RuRh3 (P4/mmm)
functional: DFT-LDA
electronic DOS in a window of about ±0.2 eV centered on the Fermi energy: 1.221 states/eV per atom
mean Fermi velocity ⟨vF⟩: 4.841 10⁵ m/s

NaLaSSe (R3m)
functional: HSE06 hybrid DFT
atomic volume: 27 Å³ per atom

La3Au3BiSbPH3 (R3)
functional: GGA-PBEsol
remark: doubtful
conduction-band effective mass: 0.28 m_e

Sc2CuAgSe4 (Cm)
functional: GGA-PBEsol
longitudinal sound speed in the polycrystalline material: 4.030 km s⁻¹
transverse wave speed cT in a polycrystalline solid: 2.141 km s⁻¹
Debye temperature derived from elastic moduli: 257.4 K

CuAuF4 (C2/m)
functional: vdW-DF2
remark: doubtful: the cell and its end members may not have kept one structure
mixing energy relative to AuF2 and CuF2 in the Cmce structure: 16.54 meV/atom

TiIrRhPt (Pmmm), [100] axis strained uniaxially by -3%
functional: GGA-PBEsol
atomic volume: 14 Å³ per atom

Ag2HgSnSe4 (I-42m)
functional: GGA-PBEsol
maximum zone-centre phonon frequency ω_max of the modelled cell: 220.0 cm^-1

Al2NP (P3m1)
functional: r2SCAN meta-GGA
atomic volume: 15 Å³ per atom